Computed values

α-aluminum(III) oxide (R-3c), chromium substitutional on aluminum, charge -2, spin 5/2, about C3 symmetry, nucleus: Al with 6 O at 1.78 to 2.00 Å, 3.85 Å from the atom with the most spin, mean of 3 alike; r²SCAN on HSE06 geometries; aluminum-27 nuclear quadrupole coupling eQV_zz/h: -5.83 MHz; site spin magnetisation (Voronoi-cell integration): 0.002 electrons
wurtzite aluminium nitride, calcium substitutional on aluminum adjacent to a zinc substitutional on aluminum, charge +1, spin 3/2, about Cs symmetry, nucleus: Al with 4 N at 1.86 to 1.90 Å, 1.9 Å from the atom with the most spin, mean of 2 alike, the lower in isotropic coupling's size of 2 such; DD-PBE0 on HSE06 geometries (remark: a state with opposed spins is lower; the ground state is unsure); aluminum-27 nuclear quadrupole coupling eQV_zz/h: 6.59 MHz; site spin magnetisation (Voronoi-cell integration): -0.004 electrons
ordered Hf0.5Zr0.5O2 (Pc), aluminum substitutional on hafnium adjacent to an aluminum substitutional on zirconium, polar orthorhombic phase, Hf and Zr in alternate (001) planes, charge -1, spin 1/2, about C1 symmetry, nucleus: Al with 6 O at 1.90 to 2.16 Å, part of the defect, 4.28 Å from the atom with the most spin; DD-PBE0 on HSE06 geometries (remark: this charge is never the stable one); aluminum-27 nuclear quadrupole coupling eQV_zz/h: 3.31 MHz; site spin magnetisation (Voronoi-cell integration): 0.000 electrons
monoclinic zirconium(IV) oxide (P2_1/c), aluminum substitutional on zirconium adjacent to a scandium substitutional on zirconium, charge -1, spin 1/2, about C1 symmetry, nucleus: Al with 6 O at 1.86 to 2.05 Å, part of the defect, 2.05 Å from the atom with the most spin; DD-PBE0 on HSE06 geometries (remark: this charge is never the stable one); aluminum-27 nuclear quadrupole coupling eQV_zz/h: 4.95 MHz; site spin magnetisation (Voronoi-cell integration): -0.007 electrons
β-gallium sesquioxide (C2/m), aluminum substitutional on gallium adjacent to a lithium substitutional on gallium, charge 0, spin 1, on the Ga site with 4 O at a mean 1.84 Å and the Ga site with 6 O at a mean 2.00 Å, about C1 symmetry, nucleus: Al with 6 O at 1.88 to 1.99 Å, part of the defect, 3.65 Å from the atom with the most spin; r²SCAN on HSE06 geometries; aluminum-27 nuclear quadrupole coupling eQV_zz/h: 2.56 MHz; site spin magnetisation (Voronoi-cell integration): -0.007 electrons
antiferrodistortive strontium titanium trioxide, aluminum substitutional on titanium adjacent to a fluorine substitutional on oxygen, charge +1, spin 1/2, on the O site with 4 Sr and 2 Ti at a mean 2.49 Å, about C1 symmetry, nucleus: Al with 5 O at 1.87 to 1.88 Å and 1 F at 2.00 Å, part of the defect, 1.87 Å from the atom with the most spin; HSE06 (remark: some of the distortion may be the host's own); aluminum-27 nuclear quadrupole coupling eQV_zz/h: 7.12 MHz; asymmetry of the EFG tensor: 0.24; site spin magnetisation (Voronoi-cell integration): -0.012 electrons; s-orbital spin population in the atom's PAW sphere: -0.003 electrons; integrated p spin density inside the atomic PAW sphere: -0.005 electrons; Nd↑ − Nd↓ in the atom's PAW sphere: -0.003 electrons
zircon-type hafnium(IV) silicate, aluminum substitutional on silicon adjacent to a fluorine substitutional on oxygen, charge +1, spin 1/2, about C1 symmetry, nucleus: Al with 3 O at 1.68 to 1.79 Å and 1 F at 1.73 Å, part of the defect, 1.79 Å from the atom with the most spin; HSE06; aluminum-27 nuclear quadrupole coupling eQV_zz/h: -21.1 MHz; asymmetry of the EFG tensor: 0.36; site spin magnetisation (Voronoi-cell integration): -0.003 electrons; s-orbital spin population in the atom's PAW sphere: -0.003 electrons; integrated p spin density inside the atomic PAW sphere: -0.005 electrons; Nd↑ − Nd↓ in the atom's PAW sphere: 0.001 electrons
rutile TiO2 (P42/mnm), Al on Ti's site next to Ga on Ti's site, charge -1, spin 1/2, about C1 symmetry, nucleus: Al with 6 O at 1.86 to 1.96 Å, part of the defect, 1.96 Å from the atom with the most spin; DD-PBE0 on HSE06 geometries (remark: this charge is never the stable one); aluminum-27 nuclear quadrupole coupling eQV_zz/h: -3.14 MHz; site spin magnetisation (Voronoi-cell integration): -0.006 electrons